At the DFT-r2SCAN level, interstitial F in Ta5N6 (space group P63/mcm) (under 1 bar of F2, if no compound forms) (remark: not checked against measurements; the real crystal is probably full of vacancies, unlike this ideal one; beyond the dilute limit, so only a formal value) shows a common logarithm of the equilibrium F-to-host atom ratio in solid solution at 100 °C of -0.7.

According to r2SCAN+rVV10 on rescaled r2SCAN geometries, the F_{i} defect in MoN (molybdenum mononitride) (space group Pnma) (under 1 bar of F2, if no compound forms) (remark: not checked against measurements; the defect's cell may have distorted, which slightly raises its energy) has a common logarithm of the equilibrium F-to-host atom ratio in solid solution at 100 °C of -25.9, a common logarithm of the equilibrium F-to-host atom ratio in solid solution at 400 °C of -16.6 and a common logarithm of the equilibrium F-to-host atom ratio in solid solution at 800 °C of -12.3.